Crystal	Case	Functional	Nearest-neighbor H–Ge distance [Å]	H–Ge stretching force constant for the nearest Ge atom [eV/Å²]	Interatomic distance r between H and its 5th–6th closest O atoms [Å]	Radial spring constant between hydrogen and the 5th to 6th closest oxygen atoms [eV/Å²]	Interatomic distance r(H–Ge) to the 2nd through 3rd closest Ge atoms [Å]	Radial force constant k$_{r}$ between H and each of the 2nd to 3rd closest neighbouring Ge atoms [eV/Å²]
rutile GeO$_{2}$	interstitial H atom (H$_{\mathrm{i}}$), q = +1	GGA-PBEsol	2.29	3.0	2.30	-0.4	2.43	2.4